formula	system	theory	remark	result
methylated amorphous SiO2 (a model of SiOCH), with 2.8 Si-CH3 and 1.4 OH per nm²	Si(NCO)4 adsorbed on a full inhibitor layer of (dimethylamino)trimethylsilane (bound by SiMe3(NMe2) + H* → SiC3H9* + C2H7N; 0.7 per nm²), 1.45 nm² cell	rev-vdW-DF2//r2SCAN+rVV10	not checked against measurements; one patch of a glass that a learned potential made; the slab may have a lower form	molecular adsorption energy (negative if bound) -0.65 eV
bare TiN(100)	reaction [C4H10O3P]* + Mo(CO)6 → [C4H10O3P]Mo(CO)5* + CO at a full inhibitor layer of butylphosphonic acid (bound by BuPO3H2 → PC4H10O3* + ½ H2; 5.6 per nm²), less one molecule per cell,, 1.78 nm² cell, gas at 10 Pa	transition-state theory on rev-vdW-DF2//r2SCAN+rVV10	not checked against measurements; from a constrained structure, not a true saddle; its electronic state is in doubt; the final products' energy is unknown; with estimated vibrations	log10 of the net rate per site in s⁻¹, ignoring competing reactions (150 °C) -45.7; log10 of the net rate per site in s⁻¹, ignoring competing reactions (250 °C) -37.4; log10 of the net rate per site in s⁻¹, ignoring competing reactions (350 °C) -31.7
monoclinic HfO₂(1̄11) hydroxylated to 2.3 OH/nm² at terminal sites and 2.3 OH/nm² at bridging sites	HfCl4 adsorbed on a full inhibitor layer of aniline (bound by aniline + OH* → C6H6N* + H2O; 4.6 per nm²), 1.31 nm² of surface per supercell	transition-state theory on HSE06-D3(BJ)//r2SCAN+rVV10	not checked against measurements; with estimated vibrations	log10 of the rate constant of molecular desorption in s⁻¹ (150 °C) 12.3
clean (100) surface of copper	reaction [C4H9S]* + MoCl5 → Cl* + [C4H9S]MoCl4 at a full inhibitor layer of butanethiol (bound by BuSH → C4H9S* + ½ H2; 5.9 per nm²), less one molecule per cell,, 1.01 nm² of surface per supercell	optB88-vdW//r2SCAN+rVV10	not checked against measurements; the reference layer relaxed to a lower form; the top may be a constrained point on the way into the layer	transition-state energy (relative to the separated reactants) -1.36 eV